Calculated properties

At the r²SCAN level, Ir3Se8 (space group R-3) shows an energy of formation of -0.36 eV per atom.
At the PET-OMat-S (machine-learned potential) level, MgIn2Se4 (space group I422) shows an energy of formation of -0.52 eV per atom.
According to HSE, Mg2PtSi (space group P63/mmc) has an energy of formation of -0.71 eV per atom.
At the PET-MAD-S 1.6 (machine-learned potential) level, Mg2AsCl (space group P4/mmm) shows an energy of formation of -1.11 eV per atom.